Computed values

Q: What does DFT-r2SCAN give for YSi2TaO8 (space group I-4m2)?
A: The lattice constant a is 6.671 Å and the lattice constant c is 5.949 Å.

Task: estimate the DFT-PBE result for magnesium germanide (Mg5Ge) (space group R32).
Answer: lattice constant a 5.431 Å and lattice constant c 15.15 Å

Task: estimate the DFT-PBEsol result for ordered Cd0.5Mg0.5Te (space group P3m1) (biaxially strained by +1.6% in the (0001) plane).
Answer: lattice constant a 4.649 Å and lattice constant c 7.361 Å

Q: What does DFT-PBE give for O substituting for N in HfWN2 (space group P-6m2) (12.5% O)?
A: The lattice constant a is 2.953 Å, the lattice constant c is 5.900 Å, the mean distance from the doped site to its 6 nearest neighbours is 2.281 Å and the change in volume per atom is 0.427 %.

Q: What does DFT-PBEsol give for gold at the zinc position (Au_Zn) in ordered Mg0.5Zn0.5Te (space group P-4m2) (1-in-8 replacement)?
A: The lattice constant a is 4.425 Å, the lattice constant c is 6.270 Å, the mean distance from the doped site to its 4 nearest neighbours is 2.714 Å and the change in volume per atom is 0.289 %.

Q: What does PBE+D3(BJ) give for S substituting for Se (3-fold site) in laitakarite (Bi4Se3) (space group R-3m) (1 in 12)?
A: The lattice constant a is 4.272 Å, the lattice constant c is 39.29 Å, the mean distance from the doped site to its 3 nearest neighbours is 2.786 Å and the change in volume per atom is -0.627 %.

Task: estimate the DFT-PBEsol result for tin at the phosphorus position (Sn_P) (5-fold site) in AgP2 (silver diphosphide) (space group P21/c) (1-in-16 replacement).
Answer: lattice constant a 6.345 Å, lattice constant b 5.048 Å, lattice constant c 7.758 Å, mean distance from the doped site to its 5 nearest neighbours 2.658 Å and change in volume per atom 2.731 %

Q: What does DFT-PBE give for arsenic at the silicon position (As_Si) (next to 5 Si and 5 W) in W3GeSi5 (space group Imm2) (1-in-15 replacement)?
A: The lattice constant a is 3.258 Å, the lattice constant b is 9.775 Å, the lattice constant c is 7.973 Å, the mean distance from the doped site to its 10 nearest neighbours is 2.679 Å and the change in volume per atom is 0.993 %.

Q: What does DFT-PBEsol give for phosphorus at the germanium position (P_Ge) in ordered Ge0.125Si0.875 (space group Pmm2) (1-in-4 replacement)?
A: The lattice constant a is 3.843 Å, the lattice constant b is 7.687 Å, the lattice constant c is 5.441 Å, the mean distance from the doped site to its 4 nearest neighbours is 2.332 Å and the change in volume per atom is -1.204 %.

Task: estimate the DFT-PBE result for Bi substituting for Zn in ZnSnAs2 (space group P-4m2) (1 in 8).
Answer: lattice constant a 4.275 Å, lattice constant c 5.984 Å, mean distance from the doped site to its 4 nearest neighbours 2.858 Å and change in volume per atom 4.210 %

When BaSnO3 (Pm-3m) is measured, the density is 7.24 g/cm³.
Q: What does DFT-PBEsol give for BaSnO3 (space group Imma)?
A: The lattice constant a is 5.848 Å, the lattice constant b is 8.270 Å, the lattice constant c is 5.848 Å, the density is 7.141 g/cm³, the mean distance to the nearest neighbour is 2.237 Å and the mean distance from Ba to its 5 nearest neighbours is 2.919 Å.

Task: estimate the rev-vdW-DF2 result for indium at the titanium position (In_Ti) in TiMoS2Te2 (space group P3m1) (1-in-4 replacement).
Answer: lattice constant a 3.440 Å, lattice constant c 13.23 Å, mean distance from the doped site to its 3 nearest neighbours 2.531 Å and change in volume per atom 2.015 %

Q: What does DFT-PBEsol give for ordered W0.5Mo0.5 (space group Pmm2)?
A: The lattice constant a is 4.444 Å, the lattice constant b is 4.446 Å, the lattice constant c is 6.280 Å, the density is 14.98 g/cm³, the mean distance to the nearest neighbour is 2.719 Å and the shortest distance between two atoms is 2.718 Å.

Task: estimate the DFT-PBE result for zirconium at the scandium position (Zr_Sc) in rock-salt scandium(III) nitride (1-in-16 replacement).
Answer: lattice constant a 4.514 Å, mean distance from the doped site to its 6 nearest neighbours 2.242 Å and change in volume per atom 0.263 %

Q: What does DFT-PBEsol give for CoNiAs2 (space group Pmma)?
A: The lattice constant a is 4.944 Å, the lattice constant b is 3.570 Å, the lattice constant c is 6.167 Å, the density is 8.160 g/cm³, the mean distance to the nearest neighbour is 2.387 Å and the mean distance from As to its 6 nearest neighbours is 2.401 Å.

As measured, ZnSnSb2 (phase not stated) has a density of 5.67 g/cm³ (298 K, X-ray).
Q: What does DFT-PBEsol give for ZnSnSb2 (space group R3m)?
A: The lattice constant a is 4.443 Å, the lattice constant c is 21.70 Å, the density is 5.742 g/cm³, the mean distance to the nearest neighbour is 2.680 Å and the shortest distance between two atoms is 2.602 Å.

Task: estimate the DFT-PBE result for Zr substituting for Hf in HfO2 (space group Pca21) (12.5% Zr).
Answer: lattice constant a 5.274 Å, lattice constant b 5.055 Å, lattice constant c 5.085 Å, mean distance from the doped site to its 7 nearest neighbours 2.174 Å and change in volume per atom 0.402 %

Q: What does PBE+D3(BJ) give for TlGaSSe (space group P3m1)?
A: The lattice constant a is 3.862 Å and the lattice constant c is 15.86 Å.

Q: What does PBE+D3(BJ) give for magnesium at the bismuth position (Mg_Bi) in Bi2Sb2SeTe5 (space group P-1) (1-in-6 replacement)?
A: The lattice constant a is 4.264 Å, the lattice constant b is 7.354 Å, the lattice constant c is 10.21 Å, the mean distance from the doped site to its 6 nearest neighbours is 2.929 Å and the change in volume per atom is -2.414 %.

Q: What does PBE+D3(BJ) give for P substituting for S in demicheleite-(I) (BiSI) (space group Pnma) (1 in 8)?
A: The lattice constant a is 8.426 Å, the lattice constant b is 4.161 Å, the lattice constant c is 10.21 Å, the mean distance from the doped site to its 3 nearest neighbours is 2.709 Å and the change in volume per atom is 0.095 %.

Task: estimate the DFT-PBEsol result for ordered Ga0.75Al0.25As (space group I222) (biaxially strained by +0.5% in the (100) plane) (remark: doubtful).
Answer: lattice constant a 5.662 Å

Task: estimate the DFT-r2SCAN result for aluminum at the calcium position (Al_Ca) in calcium magnesium fluoride (CaMgF4) (space group I41md) (1-in-4 replacement).
Answer: lattice constant a 6.783 Å, lattice constant c 6.699 Å, mean distance from the doped site to its 6 nearest neighbours 1.841 Å and change in volume per atom -3.121 %

Task: estimate the DFT (LDA) result for zinc at the aluminum position (Zn_Al) (site 3 of 5) in ordered W0.5Mo0.5Al5 (space group P312) (1-in-30 replacement).
Answer: lattice constant a 4.850 Å, lattice constant c 8.747 Å, mean distance from the doped site to its 12 nearest neighbours 2.742 Å and change in volume per atom -0.252 %

Task: estimate the DFT-PBE result for a (0001)-oriented film of Ti (titanium) (roughly 9 angstroms thick).
Answer: lattice constant a 2.934 Å, mean distance to the nearest neighbour 2.738 Å and height between the outermost atoms 6.747 Å